DFT results

| Compound | Space group | System | Theory | Result |
|---|---|---|---|---|
| Co3 Y2 | Cmce | without spin polarization | r²SCAN | ΔHf 0.07 eV per atom |
| CsTcO4 | Pnma | - | r²SCAN | net magnetization 0.00 μB per atom |